Computed values

When an interfacial In dangling bond backed by two P and one O, with H added, in HfO₂ on In-terminated InP(001) (in the InP layer, 1.0 Å from its lower cation-terminated (001) boundary with HfO₂ (interface 2)) is calculated with DFT-r2SCAN (remark: one site in one model; a lower structure may be missing; not checked against measurements), the passivation energy ΔE_pass w.r.t. molecular H₂ at EF − E_VBM = Eg/2 in InP (< 0 if exothermic) is 0.92 eV.
We ran DFT-r2SCAN on a Si vacancy plus 3 H atoms near the interface of Si₄O₅N₂ on an Si(001) substrate (3.4 Å on the silicon side of interface no. 1) (remark: one site in one model; a nearby site is lower; a lower state of another sort isn't counted; a broken-symmetry spin state; not checked against measurements) and found that its energy of passivation with H₂ molecules as the source or sink of atoms (EF midway between the Si VBM and CBM, negative if exothermic) is -2.57 eV.
We ran HISS on Al on Si's site with added H near the interface of nitrided SiO2 on 4H-SiC(11-20) (2.1 Å from interface 1, 4H-SiC side) (remark: one site in one model; its depth differs with its charge; not checked against measurements) and found that its passivation energy (negative if exothermic) relative to molecular H₂, for EF at the 4H-SiC mid-gap is -0.84 eV.
We ran DFT-r2SCAN on O-site N with added H close to the a-Al₂O₃/a-InGaZnO₄ interface (6.5 Å deep in a-InGaZnO₄, measured from interface 1) (remark: one site in one model; includes a wider rearrangement of the stack; an unsure charge correction; its depth differs with its charge; the passivant doesn't stay bonded at the defect; not checked against measurements) and found that its energy of reaction for passivation, atoms referenced to H₂ molecules, Fermi energy at midgap of a-InGaZnO₄ (negative = exothermic) is -0.89 eV.
When Ga-site Ti with added H close to the a-HfO₂/a-InGaZnO₄ interface (2.9 Å deep in a-InGaZnO₄, measured from interface 1) is calculated with HISS (remark: one site in one model; not checked against measurements), the energy of reaction for passivation, atoms referenced to H₂ molecules, Fermi energy at midgap of a-InGaZnO₄ (negative = exothermic) is -1.83 eV.